* ordered Sr0.75Ca0.25O (Pm-3m, no. 221): HSE06 computed Eg 4.84 eV
* Ti2NiSi2 (P4/mbm, no. 127): r²SCAN+rVV10 computed Eg 0.00 eV
* AlNb5 (Cmmm, no. 65), at a pressure of 7.5 GPa: PBEsol computed Eg 0.00 eV
* CuInSTe (I212121): revM11 computed Eg 5.14 eV